crystal	case	theory	interatomic distance of the newly created Fe-H bond in the reaction product [angstrom]
hydroxylated α-cristobalite SiO₂(101) with 4.9 single silanols per nm²	reaction O-Fe(iPr-amd)* + H2 → O-FeH* + HiPr-amd (co-reactant's ligand exchange; following O-H* + Fe(iPr-amd)2 → O-Fe(iPr-amd)* + HiPr-amd; the grafted Fe is bonded to one O and one OH of the surface; iPr-amd = N,N'-diisopropylacetamidinato), 1.63 nm² cell	r²SCAN+rVV10	1.62